Calculated properties

Task: estimate the ωB97M-V/SMD//B3LYP-D4 with no outer waters and a literature proton hydration energy result for the dissociation of [BiF<sub>2</sub>(H<sub>2</sub>O)<sub>5</sub>]⁺ into [BiF<sub>2</sub>(OH)(H<sub>2</sub>O)<sub>2</sub>], 2 H<sub>2</sub>O and H⁺ in aqueous solution (remark: this method missed its lab check; the method's mean absolute error on like measurements is 4.1 log units).
Answer: acid ionization constant (pK_a) at 25 °C -1.3 and Δ<sub>r</sub>G⦵(25 °C) -7.7 kJ mol⁻¹

Task: estimate the r2SCAN+rVV10 with spin–orbit coupling result for In_W in free-standing monolayer 2H-WS<sub>2</sub> (remark: such values missed their lab check).
Answer: E(2-/-) - E<sub>VBM</sub> 1.94 eV, E<sub>CBM</sub> - E(2-/-) -0.23 eV and ε(-1/-2) − E<sub>vac</sub> -3.78 eV

Q: What does rev-vdW-DF2 with spin-orbit coupling give for a 5-layer stack of MoS2 in AbA BcB CbC BaB AbA stacking (stacking listed bottom to top, anions in uppercase) (remark: not checked against measurements)?
A: The Γ-point valence band edge referenced to the upper vacuum level is -5.573 eV, the projected weight of the highest-energy valence band state on layer 1 from the bottom is 2 %, the projected weight of the highest-energy valence band state on layer 2 from the bottom is 14 %, the projected weight of the highest-energy valence band state on layer 3 from the bottom is 34 %, the projected weight of the highest-energy valence band state on layer 4 from the bottom is 40 % and the projected weight of the highest-energy valence band state on layer 5 from the bottom is 10 %.

Q: What does r2SCAN give for a Zn atom (bonded to 4 O; 3.75 Å from the defect) at an O vacancy holding one H (charge +1; as H on metal; the missing O was bonded to 3 In; nearest metals In at 1.8 Å, In at 2.1 Å, In at 3.5 Å, In at 3.6 Å and In at 3.6 Å) in amorphous InZnO_x (In/Zn = 2/1) (remark: such values missed their lab check; a learned potential made the glass; includes a lasting rearrangement of the glass)?
A: The ⁶⁷Zn quadrupole coupling C_Q (eQV_zz/h) is 18.6 MHz and the electric-field-gradient (EFG) asymmetry η is 0.78.

Task: estimate the ωB97M-V/C-PCM//B3LYP-D4 result for SiH<sub>2</sub>(GeH<sub>3</sub>)-H + H2O (aqueous Si-H cleavage, SiGe cluster model) (extra explicit H2O: 3, medium: pure water, mechanism: direct with no adduct) (remark: this method missed its lab check).
Answer: largest free energy barrier at 25 °C measured from the reactants or any preceding minimum 138.1 kJ mol⁻¹ and log10 of the Eyring rate constant per bond (s⁻¹) in pure water at 25 °C -11.4

Task: estimate the r2SCAN result for W solute atom at the Σ3 (112) symmetric tilt grain boundary about [1-10] in fcc Ir (replacing Ir at the most open boundary site, coverage of one solute atom per 0.72 nm²) (remark: this method missed its lab check).
Answer: ΔE<sub>seg</sub> (bulk Ir substitutional reference, negative = exothermic segregation) 0.39 eV

Task: estimate the r2SCAN ΔSCF on r2SCAN+rVV10 geometries result for a surface Zr atom (bonded to 7 O, and to Cl of the adsorbate; 1.4 Å below the adsorbate-free surface's top heavy atom) beside the adsorbed product of the step HfCl3* → HfCl2* + Cl* (earlier: HfCl4 dissociates at its bond to Cl) on pristine (-111) facet of m-ZrO<sub>2</sub> (θ = 0.75 nm⁻²) (remark: its lab check passed, but had no case like this; the product may have lower forms; less sure for a transition metal in a compound).
Answer: Zr 3d5/2 binding energy shift relative to the substrate peak -0.01 eV, initial-state Zr 3d5/2 chemical shift referenced to the substrate signal -0.06 eV and ΔBE_final(Zr 3d5/2) vs. substrate peak 0.05 eV

Task: estimate the HSE06-D3//r2SCAN+rVV10 result for AlMe3 adsorbed on Si(100)-(2×1), with one H on each dimer atom (coverage 0.85 per nm², intact) (remark: not checked against measurements; counts from the monomer, though the vapour can be largely dimers).
Answer: binding energy to the surface (negative if bound) -0.64 eV

Q: What does r2SCAN give for amorphous InGaZnO<sub>4</sub> containing an O_i defect (site with a peroxide configuration at q = 0, O–Ga = 1.88 Å and O–Zn = 1.98 Å on one O, O–Zn = 2.02 Å and O–In = 2.45 Å on the other) (remark: a learned potential made the glass; not checked against measurements, and a related check on crystals missed; a single hole may be bound too weakly; one site in one model; includes a lasting rearrangement of the glass)?
A: The effective correlation energy U is -0.35 eV.

Task: estimate the r2SCAN ΔSCF on r2SCAN+rVV10 geometries result for a C atom (in C13H17HfO; bonded to H, 2 C and Hf; C-C 1.45 to 1.46 Å, C-Hf 2.49 Å) of the adsorbed product of the step O-H* + Hf(MeCp)2Me(OMe) → O-Hf(MeCp)2(OMe)* + CH4 on (0001)-oriented α-Al<sub>2</sub>O<sub>3</sub> with its surface hydroxylated to 15.3 bridging OH per nm² (θ = 0.73 nm⁻²) (remark: not checked against measurements; the product may have lower forms).
Answer: core-level C 1s binding-energy shift (relative to C bonded to H, 2 C and Hf in gaseous Hf(MeCp)2Me(OMe), 1.42, 1.42 and 2.50 Å from its heavy neighbours) -2.80 eV, initial-state part of the C 1s shift (relative to C bonded to H, 2 C and Hf in gaseous Hf(MeCp)2Me(OMe), 1.42, 1.42 and 2.50 Å from its heavy neighbours) -1.96 eV and final-state (screening) part of the C 1s shift (relative to C bonded to H, 2 C and Hf in gaseous Hf(MeCp)2Me(OMe), 1.42, 1.42 and 2.50 Å from its heavy neighbours) -0.84 eV

Task: estimate the HSE06 result for Cl on As's site in zinc-blende GaAs (F-43m) (in its lowest form at each charge).
Answer: E(0/2+) - E<sub>VBM</sub> 1.10 eV, dε(+2/0)/dP, referenced to the VBM -34 meV/GPa and pressure coefficient of the depth of the (+2/0) charge transition level below the conduction band edge 151 meV/GPa

Q: What does r2SCAN give for planar-constrained hexagonal h-GaN with 50% of the cations replaced by Lu (σ = 0, single SQS configuration, Ga<sub>24</sub>Lu<sub>24</sub>N<sub>48</sub>) (remark: not checked against measurements)?
A: The relative energy with respect to the wurtzite phase is 138.2 meV per formula unit.

Q: What does r2SCAN+rVV10 give for t-Hf<sub>0.5</sub>Zr<sub>0.5</sub>O<sub>2</sub> (space group P42/nmc) with 6.25% Ge on cation sites and 3.12% uncompensated V_O per O site (σ = 0, single SQS configuration, Hf<sub>15</sub>Zr<sub>15</sub>Ge<sub>2</sub>O<sub>62</sub>)?
A: The cell volume normalized per cation site is 33.25 Å^3.

Q: What does rev-vdW-DF2//r2SCAN+rVV10 give for the reaction H(g) → H(surface) on initially clean NiSi(010) (Pnma setting, b the shortest axis) after adsorption of 7.1 H/nm² (1.13 nm² supercell) (remark: not checked against measurements; a rebuilt layer, which a real surface needn't reach; the starting surface has a lower form)?
A: The coverage-averaged reaction energy, 0 → this coverage is -2.84 eV.

Q: What does r2SCAN give for an O vacancy defect near the interface of an amorphous Al<sub>2</sub>O<sub>3</sub> film with a β-Ga<sub>2</sub>O<sub>3</sub>(-201) substrate (d = 4.4 Å from interface 2 into a-Al<sub>2</sub>O<sub>3</sub>, local coordination 3 × Al) (remark: one site in one model; one charge is only metastable; the same calculation in HSE06 missed its lab check)?
A: The ε(+1/0) − E<sub>VBM</sub>(β-Ga<sub>2</sub>O<sub>3</sub>) is 3.76 eV.

Task: estimate the HSE06 result for Co_Se in free-standing monolayer 2H-MoSe<sub>2</sub> (remark: may be a broken-symmetry spin state; such sites, shapes and spins missed their lab check).
Answer: N_↑ − N_↓ (q = 0) 1 μ_B

Task: estimate the ωB97M-V//ωB97X-D3(BJ) result for the gas-phase dissociative ionization e⁻ + MoPhCl5 → MoCl5⁺ + Ph + 2 e⁻ (remark: not checked against measurements).
Answer: 0 K thermochemical limit for the reaction 10.09 eV

Task: estimate the ωB97X-D3(BJ) result for gaseous MoOCl(OMe) (name: chloro(methoxo)oxomolybdenum).
Answer: q<sub>Hirshfeld</sub>(Mo) 0.76 e, Hirshfeld atomic charge of the terminal O on the Mo centre -0.34 e, q<sub>Hirshfeld</sub>(Cl) -0.26 e, Hirshfeld partial charge on the methoxido ligand -0.16 e, unpaired spin population on molybdenum from Hirshfeld analysis 1.82 and Hirshfeld spin density on the terminal O of the central Mo atom -0.03

Task: estimate the PBEsol on rescaled r2SCAN geometries result for RhAl (Pm-3m) (remark: not checked against measurements).
Answer: bulk ballistic G/A along [001] (T = 300 K) 0.482 ×10¹⁵ S/m²

Q: What does rev-vdW-DF2 give for WOCl<sub>2</sub>/t-WSi<sub>2</sub>(112) (Si-terminated) (remark: this method missed its lab check; some starts fell apart, so it may be short-lived)?
A: The ΔE<sub>ads</sub> (negative for stable adsorption) is -4.10 eV and the E<sub>f</sub> (vs. W(s), HCl(g), H<sub>2</sub>O(g), H<sub>2</sub>(g)) is -2.57 eV.

Q: What does scalar-relativistic r2SCAN give for a free pair of neutral technetium and iridium atoms (pair energy minus the sum of the isolated-atom energies, lowest state found) (remark: not checked against measurements)?
A: The interaction energy at a separation of 0.35 Å is 10996.1 eV, the interaction energy at a separation of 0.4 Å is 7541.3 eV, the interaction energy at a separation of 0.45 Å is 5241.9 eV, the interaction energy at a separation of 0.5 Å is 3708.8 eV, the interaction energy at a separation of 0.6 Å is 2001.8 eV and the interaction energy at a separation of 0.7 Å is 1150.9 eV.

Task: estimate the r2SCAN+rVV10 result for the reaction Hf-O + CH3OH → Hf-OCH3 + H-O of one molecule with one Hf-O bond in HfO<sub>2</sub> glass (one representative bond of length 2.17 Å between the attacked Hf (bound to 7 O) and the departing O (bound to 4 Hf, at 101°, 106° and 130° to the bond)) (remark: this method missed its lab check on reaction energies; a learned potential made the glass; other bonds change too; the search is unsure in glasses with a metal; the attacked bond doesn't fully break).
Answer: energy of reaction from the separated gas molecule and glass, negative when energetically favored 2.79 eV

Q: What does ωB97X-D3(BJ) give for gaseous MnBr(CO)5 (name: bromopentacarbonylmanganese)?
A: The q<sub>Hirshfeld</sub>(Mn) is -0.05 e, the q<sub>Hirshfeld</sub>(Br) is -0.25 e, the minimum Hirshfeld charge on a single CO ligand is 0.01 e and the Hirshfeld charge of the most positive CO ligand is 0.07 e.

Q: What does r2SCAN+rVV10 give for w-Al<sub>0.67</sub>Sc<sub>0.33</sub>N with Ca at 12.5% of the metal sites and charge-balancing vacancies at 4.17% of the N sites (σ = 0, single SQS configuration, Al<sub>26</sub>Sc<sub>16</sub>Ca<sub>6</sub>N<sub>46</sub>) (remark: this method missed its lab check; linear only in small strains)?
A: The thickness coupling coefficient kt² is 30.8 %.